When H on As's site in cubic BAs (F-43m) (neutral, H relaxed off the site) is calculated with PBEsol (remark: from a small supercell, whose images affect the defect strongly), the minimum principal value of the onsite force-constant tensor Φii of the hydrogen atom is 2.4 eV/Å², the on-site force constant of H along the intermediate principal axis is 2.4 eV/Å² and the on-site IFC of H (stiffest axis) is 22.9 eV/Å². We ran r2SCAN on interstitial hydrogen in 4H-silicon carbide (4H polytype, charge state -1) and found that its minimum principal value of the onsite force-constant tensor Φii of the hydrogen atom is 7.5 eV/Å², its on-site force constant of H along the intermediate principal axis is 7.5 eV/Å² and its on-site IFC of H (stiffest axis) is 8.0 eV/Å².